First-principles data

| Formula | Space group | Case | Functional | Result |
|---|---|---|---|---|
| NaCl3 | R-3m | - | DD-r2SCANH | DD-r2SCANH minimum direct gap minus fundamental gap 0.22 eV |
| K2Ti(BO3)2 | R-3m | - | DFT-HSE06 | ε_inf 3.24; minimum optical phonon frequency at q = 0 82 cm⁻¹; highest phonon frequency at Γ with the non-analytical term correction 1412 cm⁻¹ |
| Si2H | R-3m | - | a calculation of effective masses (r2SCAN on HSE06+D3's structure, without spin-orbit coupling) | smallest principal effective mass of holes 0.42 m₀; mh* along the heaviest direction 8.50 m₀; splitting between the top two valence bands at the VBM 0.00 eV; smallest vertical gap to the next band up among states near the conduction band edge 0.60 eV; minimum splitting between the top two valence bands near the VBM 0.00 eV |
| KNO | C2/m | - | DFT-r2SCAN | cell volume per atom 15.6 A^3/atom |
| Ti2GeC MAX phase | - | - | phonons alone in r2SCAN, at 300 K | electron mean free path λ at 300 K (r2SCAN) 7.5 nm |
| ThBi4Te | P4/nmm | - | vdW-DF-cx | cell volume per atom 32.5 A^3/atom |
| Cu2ZnSnSe4 | Pmm2 | temperature: 600, doping: 20 | DFT-r2SCAN | electron m*_cond at n = 10²⁰ cm⁻³ and 600 K 0.36 m₀; Nv*K* for electrons (n = 10²⁰ cm⁻³, T = 600 K) 2.0; best-axis power factor S²σ at optimal electron doping at 600 K for a relaxation time of 10 fs 33.9 μW/(cm K²); hole conductivity effective mass m*c (p = 10²⁰ cm⁻³, T = 600 K) 0.85 m₀; Fermi surface complexity factor at 600 K for a hole concentration of 10²⁰ cm⁻³ 2.8; (S²σ)_max for hole doping along the highest-PF axis (CRTA, τ = 10 fs, T = 600 K) 35.2 μW/(cm K²) |
| Cs2GaSbCl6 | Fm-3m | - | r2SCAN+rVV10 | calculated density 3.53 g/cc; decomposition energy (negative if stable) 149 meV/atom; E_coh 3.12 eV per atom |
| LiWO3(OH)·H2O | P21 | - | r2SCAN+rVV10 | formation energy -1.78 eV per atom |
| BaPd3Tl2 | P6mm | - | DFT-r2SCAN | net magnetization 0.00 μB/atom |
| BaAg2GeSe4 | I222 | - | r2SCAN with spin-orbit coupling | r²SCAN spin-splitting energy ΔE at the VBM 1 meV; Rashba parameter at the VBM (r2SCAN) 0.06 eV Å; r²SCAN VB-edge uniaxial spin fraction 99 %; r²SCAN-calculated overall uniaxial share of spin polarisation at the valence band edge 99 %; spin splitting at the bottom of the conduction band with the r2SCAN meta-GGA 1 meV |
| KMg2Hg2 | I4/mmm | - | DFT-PBE | formation energy -0.18 eV per atom |
| Na2AgBi | P4/mmm | - | r2SCAN+rVV10 | width of the transparency window above the lowest plasmon 0.00 eV; width of the photon-energy interval showing hyperbolic behaviour 0.72 eV; C*ab 3; CIELAB lightness 90; color coordinate a* -2; b* value -3 |
| Hg2Mo3Te3 | Cmcm | - | r2SCAN+rVV10 | calculated density 8.73 g/cc; decomposition energy (negative if stable) 15 meV/atom; E_coh 3.55 eV per atom; total DOS at the Fermi energy 0.29 per eV per atom |
| C15 ThOs2 | - | - | r2SCAN, from the Fermi surface | mean free-carrier plasma frequency ωpl 2.69 eV |
| BiSbF6 | Pm | - | DFT-HSE06 | calculated E_gap 5.84 eV |